Simulation summary

Task: estimate the rev-vdW-DF2 result for CHCHC* on Ni/Si-terminated NiSi(111).
Answer: d_min(C–Si), adsorbate C to surface Si 1.85 Å, d_min(C–Ni), adsorbate C to surface Ni 2.11 Å, r_max(C–C), adsorbate-internal bonds 1.47 Å and maximum C–H bond distance in the adsorbate 1.10 Å

Q: What does rev-vdW-DF2 give for cyclo-CCHCHCHCH/CoSi2(110) (Co/Si termination)?
A: The d_min(C–Si), adsorbate C to surface Si is 1.91 Å, the d_min(C–Co), adsorbate C to surface Co is 2.05 Å, the r_max(C–C), adsorbate-internal bonds is 1.51 Å and the maximum C–H bond distance in the adsorbate is 1.10 Å.

Task: estimate the rev-vdW-DF2 result for CH2CHC adsorbed on Si-terminated tetragonal MoSi2(112).
Answer: d_min(C–Si), adsorbate C to surface Si 1.87 Å, d_min(C–Mo), adsorbate C to surface Mo 2.30 Å, r_max(C–C), adsorbate-internal bonds 1.51 Å and d_C–H of the adsorbed species 1.10 Å